## diamond-cubic Ge (space group Fd-3m), carbon–vacancy pair (V_Ge–C_Ge), at the measured lattice, charge -3, spin 1/2, about Cs symmetry, nucleus: Ge with 4 Ge at 2.45 to 2.46 Å, 5.8 Å from the atom with the most spin, mean of 2 alike
r2SCAN on HSE06 geometries results
net spin within the atom's Voronoi cell: 0.015 electrons

## diamond (C), platinum at a substitutional site (Pt_C), charge -2, spin 1, about C3v symmetry, nucleus: C with 4 C at 1.52 to 1.55 Å, 3.94 Å from the atom with the most spin, mean of 6 alike
r2SCAN on HSE06 geometries results
remark: the ground state is unsure
net spin within the atom's Voronoi cell: 0.030 electrons

## diamond cubic Si, selenium–arsenic complex (Se_Si–As_Si), charge 0, spin 1/2, about C3v symmetry, nucleus: Si with 4 Si at 2.34 to 2.36 Å, 5.8 Å from the atom with the most spin, mean of 3 alike
PBEsol on HSE06 geometries results
remark: probably depends on the cell's size
net spin within the atom's Voronoi cell: 0.005 electrons

## ZB GaAs, hydrogen–sulfur complex (H_i–S_As), charge +1, spin 1/2, about C3v symmetry, nucleus: Ga with 4 As at 2.44 to 2.45 Å, 6.78 Å from the atom with the most spin, mean of 3 alike
r2SCAN on HSE06 geometries results
remark: this charge is never the stable one
net spin within the atom's Voronoi cell: 0.015 electrons

## polar orthorhombic HfO2 (space group Pca2_1), scandium–fluorine complex (Sc_Hf–F_O), charge -1, spin 1/2, on the O site with 3 Hf at a mean 2.10 Å, about C1 symmetry, nucleus: Hf with 7 O at 2.04 to 2.26 Å, 3.25 Å from the atom with the most spin
PBEsol on HSE06 geometries results
remark: this charge is never the stable one; the electron may be partly the host's own
net spin within the atom's Voronoi cell: 0.203 electrons

## hexagonal La2O3 (space group P-3m1), Y on La's site next to Y on La's site, charge -1, spin 1/2, about C1 symmetry, nucleus: La with 7 O at 2.35 to 2.89 Å, with the most spin
PBEsol on HSE06 geometries results
remark: the defect's images may have set the spin's place
net spin within the atom's Voronoi cell: 0.092 electrons

## zinc-blende SiGe (space group F-43m), Ga on Si's site next to a vacancy of Si, an ordered alloy, charge 0, spin 1/2, about C1 symmetry, nucleus: Si with 4 Ge at 2.38 to 2.40 Å, 2.4 Å from the atom with the most spin
r2SCAN on HSE06 geometries results
net spin within the atom's Voronoi cell: 0.037 electrons

## 4H-SiC (space group P63mc), Mg on Si's site next to vanadium (V, which isn't a vacancy) on Si's site, 4H polytype, charge 0, spin 1/2, on the hexagonal site of Si and the quasi-cubic site of Si, about C1 symmetry, nucleus: V with 4 C at 1.82 to 1.94 Å, part of the defect, 4.98 Å from the atom with the most spin
r2SCAN on HSE06 geometries results
net spin within the atom's Voronoi cell: 0.001 electrons